Q: What does DD-PBE0 on HSE06 geometries give for the F interstitial adjacent to Mn substituting for Ga (F_i–Mn_Ga) in wurtzite GaN (charge -1, spin 2, about Cs symmetry, nucleus: Ga with 4 N at 1.89 to 1.96 Å, 3.23 Å from the atom with the most spin, mean of 2 alike)?
A: The nuclear quadrupole coupling constant (NQCC) of gallium-69 is -11.2 MHz and the atomic spin population (Voronoi partitioning) is 0.006 electrons.

Task: estimate the r²SCAN on HSE06 geometries result for Zn substituting for Ga adjacent to Fe substituting for Ga (Zn_Ga–Fe_Ga) in monoclinic Ga2O3 (charge 0, spin 2, on the Ga site with 4 O at a mean 1.84 Å and the Ga site with 6 O at a mean 2.00 Å, about C1 symmetry, nucleus: Ga with 6 O at 1.92 to 2.06 Å, 3.07 Å from the atom with the most spin).
Answer: nuclear quadrupole coupling constant (NQCC) of gallium-69 18.1 MHz and atomic spin population (Voronoi partitioning) 0.006 electrons